Computed values

| formula | space group | theory | vacuum work function [eV] |
|---|---|---|---|
| N<sub>5</sub>Ti<sub>4</sub>(1 3 0) surface | I4/m, No. 87 | r²SCAN | 3.72 |